First-principles data

formula & space group & system & theory & result \\
\hline
hexagonal Ba5Al5Sn & No. 187 & - & DFT (r2SCAN) & intraband plasma frequency Ωp 2.3 eV; rms Fermi velocity 0.52 ×10⁶ m/s; total density of states at EF (spin up + spin down) 0.24 per eV per atom; electron-phonon coupling strength 0.31; transport EPC parameter 0.32; phonon energy at which the cumulative transport electron-phonon coupling reaches half its total 10 meV \\
Sc4N2S3 & C2/m & - & hybrid DFT (HSE06) & electronic dielectric constant 6.36; refractive index 2.52; optical anisotropy Δn 0.088; electronic zero-frequency reflectivity R(0) 0.187; electronic polarisability 24.0 Å³ per formula unit \\
tetragonal TlAlSe2 & No. 140 & - & r2SCAN+rVV10 & calculated Eg^dir (with SOC) 0.64 eV \\
orthorhombic SrSF & No. 64 & p-type conduction & r2SCAN + SOC & 900 K Seebeck coefficient when doped to 1e+18 carriers per cubic centimeter 650 μV/K; 900 K Seebeck coefficient when doped to 1e+19 carriers per cubic centimeter 452 μV/K; 900 K Seebeck coefficient when doped to 1e+20 carriers per cubic centimeter 254 μV/K; 900 K Seebeck coefficient when doped to 1e+21 carriers per cubic centimeter 71 μV/K \\
monoclinic Cu2ZnSiSe2S2 & No. 5 & p-type conduction & HSE06 + SOC & peak thermoelectric power factor per relaxation time at room temperature 17 ×10¹⁰ W/(m K² s); peak thermoelectric power factor per relaxation time at 600 K 49 ×10¹⁰ W/(m K² s); peak thermoelectric power factor per relaxation time at 900 K 75 ×10¹⁰ W/(m K² s) \\
rhombohedral BaGdO2 & No. 166 & - & DFT (r2SCAN) & percent change in lattice parameter a per 1% change in volume 0.30; % change in c per 1% change in cell volume 0.40 \\
monoclinic CaNb3O8 & No. 8 & - & PBEsol+U & single-crystal elastic constant C46 5.2 GPa \\
orthorhombic Ag6SnTe4 & No. 42 & - & r2SCAN+rVV10 & root-mean-square displacement of Ag along one axis at 0 K 0.054 angstrom; root-mean-square displacement of Sn along one axis at 0 K 0.050 angstrom; root-mean-square displacement of Te along one axis at 0 K 0.045 angstrom \\